DFT results

crystal, space group, case, functional, surface energy per unit area [J m-2]
chalcopyrite magnesium germanium arsenide(103) surface, -, -, r²SCAN, 0.8
Fe5Pt, Cmmm, (041) surface, r²SCAN, 2.5